DFT results

With r²SCAN+SOC, we obtain for Sr2Ir2GaSi [P4mm] a density of states N(E) averaged over approximately EF ± 0.4 eV of 0.459 states/eV per atom.